Simulation summary

formula & symmetry & case & theory & remark & result \\
\hline
quartz (SiO$_2$) & P3$_2$21, No. 154 & complex of Si-site P and the F interstitial, charge +1, C1 symmetry, local vibrational mode: the only one, mainly a stretch of O-P & HSE06 at r²SCAN's lattice & its lab check passed, but had no case like this; may lie within the host's longitudinal optical band & mode frequency (harmonic) 1275 1/cm \\
2×1-reconstructed (100) face of silicon with one hydrogen atom chemisorbed on every dimer atom & - & band of the scissor of CH2 bonded to C and N (mixed with the antisymmetric deformation of CH3 bonded to C; one mode per cell) at the reacting site after the step Si-H* + Hf(NEtMe)4 → Si-NEtMe* + HfH(NEtMe)3, in-plane cell area of 1.2 nm² & DFT-PBEsol & the product may have lower forms & harmonic normal-mode frequency 1389 1/cm \\